Simulation summary

| Crystal | System | Functional | Remark | Shortest bond length Si-O [Å] | Longest bond length Si-O [Å] | Bond length Si-O (to the surface) [Å] | Height above the adsorbate-free surface's top heavy atom [Å] |
|---|---|---|---|---|---|---|---|
| amorphous SiO2 with 4.1 OH groups/nm² | Si atom (in C2H7O3Si; bonded to 3 O, and to O of the surface) of the adsorbed product of the step O-Si(OMe)3* + H2O → O-Si(OH)(OMe)2* + MeOH (earlier: Si(OMe)4 binds at O-H and loses OMe as MeOH), coverage 0.69 × 10¹⁴ cm⁻² | r2SCAN+rVV10 | one small patch, and a learned potential made the glass; the surface is metastable, as it has a lower form; the product may have lower forms | 1.61 | 1.64 | 1.64 | 0.7 |